Simulation summary

Within r2SCAN meta-GGA, CoTi3Cu4 (#99) (shear strain of +5.4% between the [110] and [001] directions) is found to have an average distance from each atom to its closest neighbor of 2.533 angstrom, a distance from titanium to the closest atom in its first coordination shell of 2.568 angstrom and a maximum distance from Ti to its first-shell neighbors of 2.941 angstrom.
A sheet of ZrNI (on the lattice of UNI) was studied in DFT (PBEsol), where its average distance from each atom to its closest neighbor equals 2.543 angstrom, its out-of-plane distance between the outermost atoms equals 5.794 angstrom and its average distance from the Zr site to its 4 nearest neighbors equals 2.137 angstrom.
Hf2SnS4Se2 (#156) (+1.5% biaxial (0001) strain at constant perpendicular cell length) was studied in r2SCAN+D3(BJ), where its average distance from each atom to its closest neighbor equals 2.592 angstrom, its distance from selenium to the closest atom in its first coordination shell equals 2.675 angstrom and its maximum distance from Se to its first-shell neighbors equals 2.683 angstrom.
Cu9In2Ge (P4/mmm) (+2% biaxial strain in the (110) plane, other dimensions held) was studied in r2SCAN meta-GGA, where its average distance from each atom to its closest neighbor equals 2.634 angstrom, its distance from indium to the closest atom in its first coordination shell equals 2.667 angstrom and its maximum distance from In to its first-shell neighbors equals 2.760 angstrom.
Within r2SCAN meta-GGA, ZrTaV6 (#38) (in the unit cell of ZrTaNb6) is found to have an average distance from each atom to its closest neighbor of 2.598 angstrom and a V-site bond distance averaged over the first neighbor shell of 3.026 angstrom.
Within DFT (PBEsol), NdPt2SiGe (#107) (shear strain of +1.2% between the [001] and [100] directions) is found to have an average distance from each atom to its closest neighbor of 2.575 angstrom, a distance from silicon to the closest atom in its first coordination shell of 2.424 angstrom and a maximum distance from Si to its first-shell neighbors of 2.427 angstrom.
Within r2SCAN meta-GGA, fct CoPt (shear strain of +1.12% between the [100] and [001] directions) is found to have an average distance from each atom to its closest neighbor of 2.646 angstrom, a distance from cobalt to the closest atom in its first coordination shell of 2.646 angstrom and a maximum distance from Co to its first-shell neighbors of 2.676 angstrom.
Within r2SCAN meta-GGA, Sb3GaS4Te2 (#8) (in the unit cell of In3GaS4Te2) is found to have an average distance from each atom to its closest neighbor of 2.480 angstrom and an average distance from the Sb site to its 4 nearest neighbors of 2.790 angstrom.
CoNiSi (P63/mmc) (on the lattice of CoPdSi) was studied in r2SCAN meta-GGA, where its average distance from each atom to its closest neighbor equals 2.411 angstrom and its average distance from the Ni site to its 14 nearest neighbors equals 2.659 angstrom.
Within HSE06 hybrid DFT, CdAl4SbAs3Se (#6) (+2.25% biaxial (100) strain at constant perpendicular cell length) is found to have an average distance from each atom to its closest neighbor of 2.519 angstrom, a distance from cadmium to the closest atom in its first coordination shell of 2.652 angstrom and a maximum distance from Cd to its first-shell neighbors of 2.798 angstrom.
ZrO2 (#152) (in the unit cell of TiO2) was studied in DFT (PBEsol), where its average distance from each atom to its closest neighbor equals 1.950 angstrom and its average distance from the Zr site to its 4 nearest neighbors equals 1.952 angstrom.
Within HSE06 hybrid DFT, AgBC4N4 (#215) (uniaxial [001] strain of +1.6%, laterally clamped) is found to have an average distance from each atom to its closest neighbor of 1.310 angstrom, a distance from carbon to the closest atom in its first coordination shell of 1.151 angstrom and a maximum distance from C to its first-shell neighbors of 1.151 angstrom.
TaFe4Hg (#216) (in the unit cell of TaFe4Zn) was studied in r2SCAN meta-GGA, where its average distance from each atom to its closest neighbor equals 2.513 angstrom and its average distance from the Hg site to its 16 nearest neighbors equals 2.824 angstrom.
Pd2Cd (#194) was studied in r2SCAN meta-GGA, where its average distance from each atom to its closest neighbor equals 2.677 angstrom, its lattice parameter along the a axis equals 4.583 angstrom, its c equals 5.478 angstrom and its average distance from the Cd site to its 11 nearest neighbors equals 2.845 angstrom.
Bi5As4Se (#71) (in the unit cell of Bi5As4Te) was studied in r2SCAN meta-GGA, where its average distance from each atom to its closest neighbor equals 2.951 angstrom and its average distance from the Se site to its 6 nearest neighbors equals 3.150 angstrom.
Within r2SCAN meta-GGA, MgCo2BiO6 (#146) (-3% biaxial (0001) strain at constant perpendicular cell length) is found to have an average distance from each atom to its closest neighbor of 1.906 angstrom, a distance from magnesium to the closest atom in its first coordination shell of 2.020 angstrom and a maximum distance from Mg to its first-shell neighbors of 2.095 angstrom.
Ti4PtGa (#97) (in the unit cell of Zr4PtGa) was studied in r2SCAN meta-GGA, where its average distance from each atom to its closest neighbor equals 2.810 angstrom and its average distance from the Ti site to its 15 nearest neighbors equals 3.262 angstrom.
CoGaAl2 (#63) (-3% biaxial (010) strain at constant perpendicular cell length) was studied in r2SCAN meta-GGA, where its average distance from each atom to its closest neighbor equals 2.404 angstrom, its distance from aluminum to the closest atom in its first coordination shell equals 2.384 angstrom and its maximum distance from Al to its first-shell neighbors equals 2.384 angstrom.
Zr4Rh4SbAs3 (#215) (uniaxial [001] strain of -2.25%, laterally clamped) was studied in HSE06 hybrid DFT, where its average distance from each atom to its closest neighbor equals 2.612 angstrom, its distance from antimony to the closest atom in its first coordination shell equals 2.657 angstrom and its maximum distance from Sb to its first-shell neighbors equals 2.657 angstrom.
Within r2SCAN meta-GGA, BaO (#221) (in the unit cell of SrO) is found to have an average distance from each atom to its closest neighbor of 2.694 angstrom and an average distance from the Ba site to its 8 nearest neighbors of 2.694 angstrom.
Within r2SCAN meta-GGA, CdTiN2 (I41/amd) (on the lattice of CdHfN2) is found to have an average distance from each atom to its closest neighbor of 2.140 angstrom and an average distance from the Ti site to its 6 nearest neighbors of 2.226 angstrom.
HgGeSe (#31) (+3.6% biaxial (001) strain at constant perpendicular cell length) was studied in DFT (PBEsol), where its average distance from each atom to its closest neighbor equals 2.765 angstrom and its maximum distance from Ge to its first-shell neighbors equals 3.088 angstrom.
PtS2 (Pnnm) (on the lattice of NiS2) was studied in r2SCAN meta-GGA, where its average distance from each atom to its closest neighbor equals 2.097 angstrom and its average distance from the Pt site to its 6 nearest neighbors equals 2.364 angstrom.
Within r2SCAN meta-GGA, Au7Ag2In2 (#12) (uniaxial [001] strain of +1%, laterally clamped) is found to have an average distance from each atom to its closest neighbor of 2.783 angstrom, a distance from gold to the closest atom in its first coordination shell of 2.757 angstrom and a maximum distance from Au to its first-shell neighbors of 3.352 angstrom.
Within r2SCAN meta-GGA, tetragonal YNbO4 (#88) (+2% biaxial (001) strain at constant perpendicular cell length) is found to have an average distance from each atom to its closest neighbor of 1.966 angstrom, a distance from oxygen to the closest atom in its first coordination shell of 1.881 angstrom and a maximum distance from O to its first-shell neighbors of 1.881 angstrom.
NiAs-type MgTe (#194) (+4.5% biaxial (0001) strain at constant perpendicular cell length) was studied in HSE06 hybrid DFT, where its average distance from each atom to its closest neighbor equals 3.054 angstrom, its distance from tellurium to the closest atom in its first coordination shell equals 3.054 angstrom and its maximum distance from Te to its first-shell neighbors equals 3.054 angstrom.
YbOCl (#166) (uniaxial [11-20] strain of -3%, laterally clamped) was studied in HSE06+D3, where its average distance from each atom to its closest neighbor equals 2.346 angstrom, its distance from chlorine to the closest atom in its first coordination shell equals 2.703 angstrom and its maximum distance from Cl to its first-shell neighbors equals 2.744 angstrom.
LaTi7O12 (Im-3) (on the lattice of LaMn7O12) was studied in DFT (PBEsol), where its average distance from each atom to its closest neighbor equals 1.994 angstrom and its Ti-site bond distance averaged over the first neighbor shell equals 1.967 angstrom.
Pd2NiSi4 (C2/m) (+1.6% uniaxial strain along [100], other dimensions held) was studied in r2SCAN meta-GGA, where its average distance from each atom to its closest neighbor equals 2.401 angstrom, its distance from silicon to the closest atom in its first coordination shell equals 2.340 angstrom and its maximum distance from Si to its first-shell neighbors equals 2.539 angstrom.
Sc4FePd (#123) (in the unit cell of Sc4FeCo) was studied in DFT (PBEsol), where its average distance from each atom to its closest neighbor equals 2.693 angstrom and its average distance from the Pd site to its 8 nearest neighbors equals 2.762 angstrom.
Within DFT (PBEsol), Ti2Pd7 (#12) (in the unit cell of Ti2Ni7) is found to have an average distance from each atom to its closest neighbor of 2.331 angstrom and a Pd-site bond distance averaged over the first neighbor shell of 2.496 angstrom.
Within r2SCAN meta-GGA, Cu2HgSiSeTe3 (Cm) (+3% biaxial strain in the (100) plane, other dimensions held) is found to have an average distance from each atom to its closest neighbor of 2.543 angstrom, a distance from mercury to the closest atom in its first coordination shell of 2.872 angstrom and a maximum distance from Hg to its first-shell neighbors of 2.896 angstrom.